Calculated properties

Compound & Symmetry & System & Functional & Remark & Mean distance to the nearest neighbour [Å] & Distance between the film's outermost nuclei [Å] & Shortest distance between two atoms [Å] \\
\hline
BaSrPtSi & R3m & (11-20) surface, 4.3 Å thick film & r2SCAN meta-GGA & - & 2.703 & 2.669 & 2.361 \\
rutile molybdenum dioxide & - & (101) surface, 7.8 Å thick film & r2SCAN meta-GGA & doubtful & 1.935 & 6.436 & 1.897 \\